DFT results

## MnCoAl (P-3m1, trigonal)
r2SCAN results
theoretical band gap E_g: 0.00 eV

## LaGa3O6 (I41/acd, tetragonal)
r2SCAN results
theoretical band gap E_g: 2.94 eV

## Ga3SbTe3 (R3m, rhombohedral)
G0W0 with spin-orbit coupling results
theoretical band gap E_g: 0.86 eV

## Y2Pd2O7 (Fd-3m, cubic)
HSE06 results
theoretical band gap E_g: 2.66 eV